Task: estimate the r2SCAN+rVV10 result for the HfSe2(1L)/In2S3(1L) stack (polar In2S3, α-In2Se3 prototype) (1×1 on 1×1 cells, the polar layer strained to fit) (remark: not checked against measurements).
Answer: biaxial strain of the α-In2Se3-type In2S3 layer -3.08 % and isotropic in-plane strain imposed on the HfSe2 layer 0.00 %

Q: What does rev-vdW-DF2//r2SCAN+rVV10 give for the reaction Hf-N-H* + SiH2Cl2 → Hf-N-SiH2Cl* + HCl (next cycle's ligand exchange; following N-H* + HfCl4 → N-HfCl3* + HCl and then N-HfCl3* + NH3 → N-HfCl2(NH2)* + HCl and then N-HfCl2(NH2)* + NH3 → N-HfCl(NH2)2* + HCl and then N-HfCl(NH2)2* + NH3 → N-Hf(NH2)3* + HCl; the grafted Hf is bonded to one N and two NH2 of the surface) on β-Si3N4(0001) with 6.0 NH2 and 6.0 NH per nm² (1.50 nm² cell) (remark: not checked against measurements; other bonds change too)?
A: The net reaction energy including product desorption, from separated reactants to separated products is -0.11 eV, the energy of the adsorbed products relative to the separated reactants, before desorption is -1.04 eV and the desorption energy of the gas-phase product is 0.94 eV.

Q: What does B2GP-PLYP-D3(BJ)//ωB97X-D3(BJ) give for the gas-phase ion-pair formation e⁻ + GeHFCl → GeFCl⁺ + H⁻ + e⁻ (remark: not checked against measurements)?
A: The thermochemical threshold E_th(0 K) is 11.29 eV.

Task: estimate the HSE06 on r2SCAN+rVV10 geometries result for an unsupported 8-cation-layer (101) slab cleaved from ferroelectric o-HfO2 (Pca21) (P ∥ c, F⁻(ads) on the P+ face and substitutional F_O on the P− face, 2 of each per 36 Å² cell) (remark: not checked against measurements; it may have no barrier to the lower form; only metastable).
Answer: E_vac(P+ face) − E_vac(P− face) 0.57 eV and ionisation potential shift relative to the clean slab (measured from the bulk valence band maximum, averaged over the two faces) 0.39 eV

Q: What does rev-vdW-DF2 give for the band of the O-H stretch of weakly hydrogen-bonded OH bonded to Si (the lower in wavenumber of 2 such; one mode per cell) at the reacting site before the step Hf-O-H* + ZrCl4 → Hf-O-ZrCl3* + HCl (earlier: HfCl4 binds at O-H and loses Cl as HCl, then H2O replaces the grafted group's Cl with OH, releasing HCl (three times)) on Q³ α-cristobalite SiO2(101) surface (4.9 SiOH nm⁻²) (cell area 1.6 nm²) (remark: not checked against measurements)?
A: The IR band intensity per simulation cell (electric field along the surface normal) is 15 km/mol.

Task: estimate the DFT (r2SCAN) result for Ta (space group Im-3m) ((110) equi-biaxial tensile straining with free Poisson relaxation perpendicular to the plane) (remark: not checked against measurements; approximate; only a few wavevectors were tested).
Answer: σ_true at first loss of stability (by phonon softening) 11.5 GPa and equibiaxial engineering strain at the onset of instability 6.8 %

Task: estimate the rev-vdW-DF2 result for the decomposition of adsorbed SiClN(C(CH3)(NCH(CH3)2))(CH(CH3)2) to adsorbed SiN(C(CH3)(NCH(CH3)2))(CH(CH3)2) and an adsorbed chlorine atom on the silicon-terminated (111) surface of CoSi2 (remark: not checked against measurements).
Answer: reaction energy at infinite separation of the adsorbed species -0.17 eV

Q: What does DFT (r2SCAN) give for an O atom (bonded to 3 Ga and 1 Zn; 3.54 Å from the defect) at an O vacancy holding one H (charge +1; as H on metal; the missing O was bonded to 1 In and 2 Ga; nearest metals Ga at 1.7 Å, In at 2.0 Å, Ga at 2.8 Å, Ga at 2.9 Å and Ga at 3.3 Å) in amorphous 2:3:1 indium-gallium-zinc oxide (remark: such values missed their lab check; a learned potential made the glass)?
A: The oxygen-17 quadrupolar coupling C_Q is -1.64 MHz and the electric-field-gradient (EFG) asymmetry η is 0.69.

Task: estimate the DFT (r2SCAN) result for an In atom (with a share of the trapped electrons; neighbours O at 2.15, 2.23, 2.24, 2.36 and 2.36 Å; nearest metal In at 2.85 Å; 3.03 Å from the defect) at interstitial H (charge -1; as a hydroxyl; nearest metals In at 2.2 Å, In at 2.4 Å, In at 2.5 Å, In at 3.0 Å and In at 3.4 Å) in amorphous In2O3 (remark: a learned potential made the glass; it may ionize in a larger cell; metals trap two of the electrons, and in HSE06 such forms are almost never as stable as charge +1).
Answer: defect-induced increase in the s-electron population of the atom's sphere 0.05

Q: What does r2SCAN+rVV10 give for polar o-ZrO2 co-doped with cation-site Sc (12.5%) and anion-site F (6.25%) (fully relaxed, single Zr28Sc4O60F4 SQS)?
A: The mean static dielectric constant at fixed strain is 23.2, the static dielectric tensor component ε_11 at fixed strain, with 1 along the long axis a is 20.2, the clamped static relative permittivity along b is 24.1 and the low-frequency dielectric constant along [001], the polar axis, at constant strain is 25.4.

Q: What does r2SCAN + defect scattering theory give for Si vacancy in Pd2Si (space group P-62m) (the 1b Si site) (remark: not checked against measurements; the crystal distorts easily, so it may depend on the cell; may not be converged with the cell's size)?
A: The Δρ_0,avg/c in the dilute limit is 33.3 μΩ cm per at.%, the residual resistivity increase per at.% of defects along [100], dilute limit is 36.3 μΩ cm per at.% and the dilute-limit defect resistivity per at.% for current along c is 27.3 μΩ cm per at.%.

Task: estimate the transition-state theory on HSE06-D3(BJ)//r2SCAN+rVV10 result for the reaction C6H15OSi* + H* → C6H16OSi at a full inhibitor layer of butyl(dimethylamino)dimethylsilane (bound by SiMe2(nBu)(NMe2) + H* → SiC6H15* + C2H7N; 2.7 per nm²) on amorphous Al2O3 with 7.2 OH per nm² (1.11 nm² cell) (remark: r2SCAN+rVV10 missed its lab check on layers' densities and losses; one patch of a glass that a learned potential made; the slab has a lower form).
Answer: Arrhenius E_a of the forward reaction at 250 °C 0.37 eV, lg(k_forward/s⁻¹) at 250 °C 9.3, log10(k_rev/s⁻¹) at 250 °C 12.3, E_a for desorption of the gaseous product (Arrhenius, 250 °C) 1.22 eV and log10[k_des(product) (s⁻¹)] at 250 °C 7.6